1. a free-standing (110) film of 6 cation layers cut from rutile (P42/mnm) TiO2, 2×1 cell, bare, doped with 1 Zn for Ti and 1 O vacancy per 38 Å² cell, dopants in the second cation layer: PBEsol on r2SCAN+rVV10 geometries (remark: the same calculation in r2SCAN+rVV10 missed its lab check) segregation energy from the film's middle (negative if favorable) 0.252 eV per Zn
2. clean AlN(0001)-2×2 with Al adatoms, reaction AlCl3(g) → AlCl2* + Cl* (dissociative adsorption; AlCl2 goes to the Al adatom and Cl to the Al rest atom) at an adatom and the nearest rest atom (bare Al and bare Al), 1.00 nm² cell: r2SCAN+rVV10 (remark: the saddle may be that of another motion) zero-point correction to the activation barrier (from the adsorbed state) 0.00 eV, zero-point correction to the transition-state energy (relative to the separated reactants) 0.01 eV
3. clean monoclinic HfO₂(001) slab, F atom (bonded to S, and to Hf of the surface) of intact adsorbed SF6, coverage = 0.95/nm2: r2SCAN ΔSCF on r2SCAN+rVV10 geometries (remark: not checked against measurements; the surface is metastable, as it has a lower form) core-level F 1s binding-energy shift (relative to F bonded to S in gaseous SF6) -0.55 eV, initial-state part of the F 1s shift (relative to F bonded to S in gaseous SF6) 1.26 eV, final-state (screening) part of the F 1s shift (relative to F bonded to S in gaseous SF6) -1.81 eV
4. clean Ru(0001) surface, band of the Ti-Cl stretch of Cl bonded to Ti (mixed with the symmetric Ru-Ti stretch of Ti bonded to Cl and three Ru; one mode per cell) at the reacting site after the step TiCl2* → TiCl* + Cl* (earlier: TiCl4 dissociates at its bond to Cl, then the fragment gives Cl to the face), simulation cell of 1.0 nm²: r2SCAN+rVV10 (remark: the product may have lower forms) mean length of the stretching bonds 2.238 Å, Cartesian force constant between the bond's two atoms (along the bond) 12.4 eV/Å², share of the named motion in the band 78 %
5. hydroxylated β-Ga2O3(010), with 5.8 terminal OH and 5.8 bridging OH per nm², O atom (in C9H21O3Ti; bonded to C and Ti; accepting an H bond from O; one of 3 alike) of the adsorbed product of the step O-H* + Ti(OiPr)4 → O-Ti(OiPr)3* + iPrOH, coverage 0.73 per nm²: PBEsol ΔSCF on r2SCAN+rVV10 geometries (remark: not checked against measurements; the product may have lower forms) core-level O 1s binding-energy shift (relative to O bonded to C and Ti in gaseous Ti(OiPr)4) 0.00 eV
6. Ir(111), with a quarter layer of O in fcc hollows (2×2), band of the C-C stretch of CH bonded to two C and Ru (mixed with the bend of CH bonded to two C and Ru; the 2nd highest in wavenumber of 4 such; 5 modes per cell) at the reacting site after the step Ru(EtCp)2 → C14H17Ru* + H* (Ru(EtCp)2 dissociates at a C-H bond of an ethyl's CH3), 1.0 nm² cell: PBEsol (remark: not checked against measurements; the product may have lower forms) infrared intensity (per cell, field normal to the surface) 1.0 km/mol
7. Si₃N₄ (amorphous, surface F: 4.3 nm⁻², surface NH: 4.3 nm⁻²), etch step (*N)2(*NH)SiF + COF2(g) → (*N)2SiF2 + *NH(COF) (COF2 breaking the Si-N back bond (to *NH)), Si site, starting coordination 1 F (1.59 Å) + 3 N (1.69, 1.80, 1.84 Å), rupture of the 1.69 Å bond, lateral cell area 1.16 nm²: RPBE//r2SCAN+rVV10 (remark: not checked against measurements; one patch of a glass that a learned potential made; one site of one small amorphous model; the surface is metastable, as it has a lower form) adsorption energy before reaction (negative if bound) 0.08 eV
8. α-aluminum(III) oxide in R3̄c, C_Al-Ge_Al associate, charge state +1, total spin 1/2, approximate point group C3: PBEsol on HSE06 geometries net spin on all the Al atoms 0.06 electrons, net spin on all the C atoms 0.63 electrons, net spin on all the Ge atoms 0.00 electrons, net spin on all the O atoms 0.31 electrons
9. amorphous In-Ga-O with In:Ga = 3:1, Ga atom (with a share of the trapped electrons; neighbours O at 1.84, 1.85 and 2.01 Å; nearest metal In at 2.68 Å; 1.64 Å from the defect) at an O vacancy (charge 0; the missing O was bonded to 2 In and 1 Ga; nearest metals In at 1.6 Å, Ga at 1.6 Å, In at 2.3 Å, In at 3.2 Å and Ga at 3.5 Å): r²SCAN (remark: a learned potential made the glass) gain of s electrons in the atom's sphere (relative to the same atom without the defect) 0.08
10. Q³ α-cristobalite SiO₂(101) surface (4.9 SiOH nm⁻²), band of the Si-O stretch of OH bonded to Mg and Si (one mode per cell) at the reacting site after the step O-SiMe3* + MgCp2 → O-Mg(C5H5)* + Si(C5H5)Me3 (earlier: SiMe3(NMe2) binds at O-H and loses NMe2 as HNMe2), simulation cell of 1.6 nm²: PBEsol (remark: the product may have lower forms) mean length of the stretching bonds 1.674 Å
11. bare Mo(110), surface Mo atom (bonded to H and 10 Mo, and to C of the adsorbate; level with the adsorbate-free surface's top heavy atom) beside intact adsorbed MgCp2, coverage 0.89 per nm²: PBEsol ΔSCF on r2SCAN+rVV10 geometries (remark: its lab check passed, but had no case like this; partly dissociated, with a bond stretched by over 18%) core-level Mo 3d5/2 binding energy (from the Fermi level, calibrated to one measured line) 227.70 eV, core-level Mo 3d5/2 binding-energy shift (relative to the substrate's own line) -0.19 eV
12. perovskite BaTiO3 with 2 K for Ba and 1 O vacancy in 8 formula units, lowest arrangement found, stress-free, space group Cm, pseudocubic axes a ≤ b ≤ c, single domain at 0 K and fixed strain: PBEsol (remark: the same calculation in r2SCAN+rVV10 missed its lab check; the cell is polar, so this may be a frozen ferroelectric's response) lowest principal static permittivity 23.4, middle principal static permittivity 48.6, highest principal static permittivity 66.4
13. monoclinic ZrO₂(1̄11) hydroxylated to 4.5 bridged OH groups/nm², surface Zr atom (bonded to 6 O and H, and to C of the adsorbate; 1.3 Å below the adsorbate-free surface's top heavy atom) beside intact adsorbed ZnEt2, coverage = 0.75/nm2: PBEsol ΔSCF on r2SCAN+rVV10 geometries (remark: its lab check passed, but had no case like this; its calibration, in a metal, may not carry over; a bond of the surface opens; less sure for a transition metal in a compound) core-level Zr 3d5/2 binding energy (from the vacuum level of the adsorbate-free surface, calibrated to one measured line) 185.93 eV
14. surface-bound CH₂CHC on aluminum-terminated Ni₂Al₃(101̄1): rev-vdW-DF2 shortest bond from adsorbate C to surface Al 1.95 Å, longest C-C bond length within the adsorbate 1.46 Å, C-H bond length within the adsorbate 1.10 Å
15. amorphous In-Ga-Zn oxide (In:Ga:Zn = 2:3:1), O atom (bonded to 1 In, 1 Ga and 1 Zn; 3.71 Å from the defect) at an O vacancy (charge +2; the missing O was bonded to 1 In and 2 Ga; nearest metals In at 1.9 Å, Ga at 2.5 Å, Ga at 2.6 Å, Ga at 3.0 Å and Ga at 3.3 Å): LAK on r2SCAN geometries (remark: such values missed their lab check; a learned potential made the glass) quadrupole coupling C_Q of ¹⁷O 3.91 MHz
16. amorphous Ga-Zn oxide (Ga:Zn = 5:1), O atom (bonded to 3 Ga; 2.80 Å from the defect) at interstitial H (charge -1; as a hydroxyl; nearest metals Ga at 2.4 Å, Ga at 2.5 Å, Ga at 2.5 Å, Ga at 2.7 Å and Ga at 2.9 Å): r²SCAN (remark: such values missed their lab check; a learned potential made the glass; metals trap two of the electrons; includes a lasting rearrangement of the glass) quadrupole coupling C_Q of ¹⁷O 5.52 MHz, field-gradient asymmetry η 0.39